At the PET-OMAD-S (machine-learned potential) level, tetragonal Sc4ZrLi5 (No. 123) (remark: without LO-TO splitting) shows a highest-frequency Γ mode without LO–TO splitting of 388 1/cm.
At the r²SCAN level, orthorhombic Hf2SnO (No. 43) (at p = 2 GPa) shows a cell length a of 5.688 angstrom, a cell parameter along the b axis of 9.575 angstrom, a length of lattice vector c of 10.54 angstrom, a mass density of 11.38 g/cm^3, an average distance from each atom to its closest neighbor of 2.328 angstrom and a shortest Sn nearest-neighbour distance of 3.065 angstrom.